- V3Mo2Cr4 in P-3m1, at 20 GPa: r2SCAN DOS within ~0.2 eV of E_F 0.509 states/eV per atom
- Ti3Sn in Pm-3m, fixed Sc3Sn cell: r2SCAN+SOC DOS within ~0.2 eV of E_F 0.888 states/eV per atom, largest single-site spin moment (m_max) 1.252 Bohr magnetons, maximum magnitude of the site-projected orbital moment 0.022 Bohr magnetons